Simulation summary

Task: estimate the GFN1-xTB (tight binding) result for Ge₃SiC₂ (Cm, #8) (5 GPa).
Answer: mean atomic volume 15.3 Å³/atom

Q: What does HSE06 give for MgZrAu (P4/nmm, #129)?
A: The elastic modulus C33 is 94.33 GPa, the elastic modulus C44 is 67.58 GPa, the Hill-averaged Poisson ratio is 0.224, the isotropic aggregate VP is 4.075 km/s, the aggregate shear-wave velocity VS is 2.431 km/s and the Debye temperature from elastic constants is 293.9 K.

Task: estimate the rev-vdW-DF2 result for V₂Sn₂S₅Se₃ (Pm, #6).
Answer: magnetization M 0.12 μ_B/atom

Task: estimate the PBEsol result for CdHg3STe3 (Pmm2).
Answer: mean atomic volume 31.9 Å³/atom

Q: What does HSE06 give for hafnium(IV) silicate (Cmmm, #65) (biaxial ε∥ = -1.2%, (010) plane)?
A: The effective mass of electrons is 0.56 m_0.

In experiments on unstrained ZnO (wurtzite, P63mc), the band gap is 3.2 eV.
Q: What does HSEsol give for B1 zinc monoxide (uniaxial strain ∥ [111]: -0.5%)?
A: The theoretical minimum direct energy gap is 3.839 eV.

Q: What does r2SCAN give for EuAu₃Ga (I4mm, #107)?
A: The theoretical energy band gap is 0.00 eV.

Q: What does PBEsol give for Fe₃Ni (P2/m, #10)?
A: The a-axis lattice constant is 2.423 angstrom, the cell length b is 3.972 angstrom, the lattice parameter c is 4.644 angstrom, the D_calc is 8.533 g/cm³, the ⟨dNN⟩ is 2.417 angstrom and the lattice angle β of the conventional cell is 99.89 °.

Q: What does HSE06 give for CaHgPH (P6₃mc, #186)?
A: The theoretical energy band gap is 1.38 eV.

Task: estimate the HSE06 result for FeCo₉Pt₂ (P3m1, #156) (biaxial ε∥ = +1%, (11-20) plane).
Answer: theoretical energy band gap 0.00 eV

Q: What does mBEEF give for TiSnPtSe6 (Cm) (remark: doubtful)?
A: The effective mass of electrons is 1.49 m_0.

Q: What does HSE06 give for CaNaAuGeS4 (C2) (remark: doubtful: it includes the strain energy of another functional's geometry)?
A: The heat of formation is -0.95 eV/atom.

Task: estimate the HSE06 result for PbSnHgSe₃ (Imm2, #44) (remark: doubtful: it includes the strain energy of another functional's geometry).
Answer: heat of formation -0.35 eV/atom

Task: estimate the rSCAN result for Ca₃SeTe₂ (P-3m1, #164) (fixed Ca₃STe₂ cell).
Answer: effective mass of electrons 0.36 m_0

Q: What does HSE06 give for Cd₄Hf₃SnO₁₂ (P-1, #2) (uniaxial strain ∥ [001]: -1.5%)?
A: The theoretical energy band gap is 3.78 eV.

Q: What does HSE12 give for Sr₄AuCd₃ (Pmm2, #25)?
A: The theoretical energy band gap is 0.00 eV.